PW91 run on NbMo [Cmmm], (010) surface plane, t_film = 11.4 Å finished: density of states within about 0.2 eV of the Fermi level = 0.841 states/eV per atom